Simulation summary

With r2SCAN+rVV10, we obtain for the reaction Si-H + CH3OH → Si-OCH3 + H2 of one molecule with one Si-H bond in amorphous hydrogenated silicon carbonitride (a-SiCN:H) containing 39 at.% hydrogen (Si36N22C28H54 model) (at one 1.49 Å bond picked as typical, with the attacked Si bonded to 2 H and 2 C, and the leaving H to 1 Si, before the molecule comes) (remark: the glass is a bond-switching model) a net charge on the attacked Si by Bader partitioning of 2.70 e and a net Bader charge on the departing H of -0.67 e.
With r2SCAN+rVV10, we obtain for the reaction Si-CH3 + H2 → Si-H + CH4 of one molecule with one Si-CH3 bond in porous organosilicate glass (SiCOH) with a CH3:Si ratio of 2:3 (Si27C18O45H54 model) (at one 1.84 Å bond picked for a low transition state, with the attacked Si bonded to 3 O and 1 C, and the leaving C to 3 H and 1 Si at angles of 110°, 111° and 111° to the bond, before the molecule comes) (remark: the glass is a bond-switching model) a net charge on the attacked Si by Bader partitioning of 3.15 e and a net Bader charge on the departing C of -0.75 e.